Computed values

reaction Ru(CH2CHCHCH2)(PhEt)* → Ru(cyclo[C(CHCH3)CHCHCHCHCH])(CH2CHCHCH2)* + H* on Ru(0001) precovered with 7.5 NH per nm², 1.59 nm² cell, PhEt: ethylbenzene | harmonic transition-state theory on optB88-vdW//rev-vdW-DF2 (remark: the same calculation in rev-vdW-DF2 missed its lab check on clean surfaces' barriers; may be too fast, as any rise to the separated fragments isn't counted) | log₁₀ of the forward rate constant k_f (s⁻¹) at 200 °C 7.5 | log₁₀ of the forward rate constant k_f (s⁻¹) at 300 °C 8.4 | log₁₀ of the forward rate constant k_f (s⁻¹) at 400 °C 9.1 | log10 γ (reaction probability per gas-phase collision with the surface, no blocking by the layer, 300 °C) -1.8